Simulation summary

yttrium vanadate (I4$_{1}$/amd)
functional: r2SCAN meta-GGA
magnetic moment: 0.0 μB/atom

F$_{2}$N$_{6}$Zr$_{5}$ (R-3m)
functional: r²SCAN+rVV10
formation energy from the elements: -2.3 eV per atom